Computed values

WMoS2Te2 (Pm), Sb substituting for S (site 4 of 4), 12.5% Sb / vdW-DF-C09 / density of states within about 0.4 eV of the Fermi energy: 0.323 states/eV per atom
lithium manganese arsenide (LiMnAs) (P4/nmm, tetragonal), neutral As vacancy defect (v$_{\mathrm{As}}$), 24-atom cell / RPBE (remark: not the ground state) / density of states within about 0.4 eV of the Fermi energy: 0.636 states/eV per atom / near-E$_F$ spin polarization: -22.85 % / net spin magnetization integrated over the cell: 18.14 μ_B / largest atomic spin magnetic moment: 2.634 μ_B
hafnium tantalum carbide (HfTaC$_2$) (R$\bar{3}$m, rhombohedral), substitutional Ti impurity at the Hf site (Ti$_{\mathrm{Hf}}$), 1 in 7 / DFT-LDA / density of states within about 0.4 eV of the Fermi energy: 0.271 states/eV per atom
WTaS$_3$Se (P3m1, trigonal) / r²SCAN+D3(BJ) / density of states within about 0.4 eV of the Fermi energy: 0.361 states/eV per atom